DFT results

* Si(110) surface with H termination, reaction SiH2(g) + H* → SiH3* (insertion in a surface bond) at a surface Si atom, 1.25 nm² cell: ωB97M-V//r2SCAN+rVV10 (remark: not checked against measurements; a structure isn't fully relaxed) adsorption energy before reaction (negative if bound) -0.84 eV, reaction energy (from the separated reactants to the product) -2.60 eV
* H-terminated Si(001)-(2×1) with a subsurface C neighbour (one atom, just below the reaction site), reaction Si2H6(g) + H* → SiH3* + SiH4(g) (exchange with a surface group; the molecule's Si atom gives one of its own H atoms to the leaving group, and takes the surface's) at a surface Si atom, 2.36 nm² cell: r2SCAN+rVV10 (remark: not checked against measurements) adsorption energy before reaction (negative if bound) -0.30 eV, reaction energy (from the separated reactants to the separated products) -0.16 eV, reaction energy (from the separated reactants to the adsorbed products, before desorption) -0.31 eV, desorption energy of the gaseous product 0.16 eV
* Si0.5Ge0.5(100) 2×1 with a single H bonded to each dimer atom, etch step (*Ge)(*GeH)(*Si)SiH + HCl(g) → (*Ge)(*Si)SiHCl + *GeH2 (HCl breaking the Si-Ge dimer bond), at a site where one Si atom starts bonded to H at 1.49, Si at 2.36, Ge at 2.40, Ge at 2.45 Å, 1.22 nm² cell: r2SCAN+rVV10 (remark: not checked against measurements; one random arrangement of the alloy) adsorption energy before reaction (negative if bound) -0.16 eV, reaction energy (from the separated reactants to the product) -0.89 eV
* β-phase Si3N4(0001) with surface group densities of 6.0 nm⁻² (NH2) and 6.0 nm⁻² (NH), reaction N-Hf(NMe2)3* + N2H4 → N-Hf(NMe2)2(NHNH2)* + HNMe2 (co-reactant's ligand exchange; following N-H* + Hf(NMe2)4 → N-Hf(NMe2)3* + HNMe2; the grafted Hf is bonded to one NH and one NH2 of the surface), 1.50 nm² cell: rev-vdW-DF2//r2SCAN+rVV10 (remark: not checked against measurements) adsorption energy before reaction (negative if bound) -0.84 eV, reaction energy (from the separated reactants to the separated products) -0.15 eV, reaction energy (from the separated reactants to the separated products, at the best site found) -0.37 eV, reaction energy (from the separated reactants to the adsorbed products, before desorption) -0.57 eV, desorption energy of the gaseous product 0.42 eV
* α-cristobalite SiO2(101) with 4.9 single silanols per nm², reaction O-AlCl2* + H → O-AlCl* + HCl (ligand's removal by a hydrogen atom; following O-H* + AlCl3 → O-AlCl2* + HCl; the grafted Al is bonded to one O and one OH of the surface), 1.63 nm² cell: rev-vdW-DF2//r2SCAN+rVV10 (remark: not checked against measurements) adsorption energy before reaction (negative if bound) -0.09 eV, reaction energy (from the separated reactants to the separated products) 0.64 eV, reaction energy (from the separated reactants to the adsorbed products, before desorption) 0.28 eV, desorption energy of the gaseous product 0.36 eV
* H-covered Ge(110), reaction GeH4(g) + H* → GeH3* + H2(g) (exchange with a surface group; the molecule's Ge atom gives one of its own H atoms to the leaving group, and takes the surface's) at a surface Ge atom, 1.36 nm² cell: ωB97M-V//r2SCAN+rVV10 (remark: not checked against measurements) adsorption energy before reaction (negative if bound) -0.17 eV, reaction energy (from the separated reactants to the separated products) -0.34 eV, reaction energy (from the separated reactants to the adsorbed products, before desorption) -0.39 eV, desorption energy of the gaseous product 0.05 eV
* clean GaN(0001)-(2×2) surface with Ga adatoms, reaction HCl(g) → Cl* + H* (dissociative adsorption; Cl goes to the Ga adatom and H to the Ga rest atom) at an adatom and the nearest rest atom (bare Ga and bare Ga), 1.05 nm² cell: r2SCAN+rVV10 (remark: not checked against measurements) adsorption energy before reaction (negative if bound) -0.26 eV, reaction energy (from the separated reactants to the product) -2.06 eV